First-principles data

Formula	Symmetry	lab value	Functional	Incompressibility [GPa]
Li2(B2H7)(BH4)	P1	-	DFT-r2SCAN	13
tetragonal Co2Be2Al	P4/mmm	-	DFT-r2SCAN	189
cubic CuHgSbSe3	P2_13	-	r2SCAN+rVV10	21
cubic In3GaBi4	P-43m	-	r2SCAN+rVV10	40
ScRh2	Fd-3m	-	DFT-r2SCAN	189
TiFeBe4	P63mc	-	DFT-r2SCAN	130
rhombohedral MnFe3Si4	R3	-	DFT-r2SCAN	210
cubic VPd4Cu3	Im-3m	-	DFT-r2SCAN	170
trigonal V2Mo5N8	P31m	-	DFT-r2SCAN	331
cubic CsH (cesium hydride)	Pm-3m	bulk modulus = 14.2 GPa (8-coordinate, high-pressure phase)	r2SCAN+rVV10	16
tetradymite (Bi2Te2S)	-	-	r2SCAN+D4	28
1T-vanadium disulfide	-	-	r2SCAN+rVV10	42
Rh2O3(II)-type iron sesquioxide	Pbcn	Fe2O3 (hematite, R-3c): bulk modulus = 207 GPa (298 K, adiabatic, polycrystalline average)	r2SCAN+U	215
orthorhombic CoGa2Al	Cmcm	-	DFT-r2SCAN	118
ErCrCoSi2	P4/nmm	-	DFT-PBEsol	146
tetragonal Cs2MgNbTe4	I-42m	-	DFT-r2SCAN	17